Simulation summary

Within RPBE on r2SCAN geometries, Mo impurity in Nb4N3 (I4/mmm) (chemical-potential range limited by precipitation of the pure elements or by vacancies forming spontaneously, without other compounds as competing phases) (remark: the same calculation in r2SCAN missed its lab check) is found to have a Q (V_Nb mechanism, equilibrium, Nb-rich, from the most stable site) of 4.76 eV and an equilibrium activation energy Q for diffusion via Nb vacancies in the N-rich limit, measured from its lowest-energy site of 3.39 eV.
Dissolved Zr in NbN (P-6m2) (rich limits set by the pure elements or spontaneous vacancies, ignoring other compounds) was studied in PBEsol on r2SCAN geometries (remark: the same calculation in r2SCAN missed its lab check), where its Q (V_Nb mechanism, equilibrium, Nb-rich, from the most stable site) equals 6.48 eV and its equilibrium activation energy Q for diffusion via Nb vacancies in the N-rich limit, measured from its lowest-energy site equals 3.82 eV.
Dissolved Sn in NbC (Fm-3m) (rich limits set by the pure elements or spontaneous vacancies, ignoring other compounds) was studied in optB86b-vdW on r2SCAN geometries (remark: the same calculation in r2SCAN missed its lab check; this route is in doubt), where its Q (V_Nb mechanism, equilibrium, Nb-rich, from the most stable site) equals 8.35 eV, its equilibrium activation energy Q for diffusion via C vacancies in the Nb-rich limit, measured from its lowest-energy site equals 5.56 eV, its equilibrium activation energy Q for diffusion via Nb vacancies in the C-rich limit, measured from its lowest-energy site equals 8.22 eV and its Q (V_C mechanism, equilibrium, C-rich, from the most stable site) equals 5.93 eV.